First-principles data

| Formula | Space group | Method | Largest atomic moment [μB] | Magnetisation [T] | Lead of parallel spins over the best other order [meV per magnetic atom] |
|---|---|---|---|---|---|
| FeIn2Se3S | R-3m | r2SCAN+rVV10 | 3.29 | 0.00 | -18 |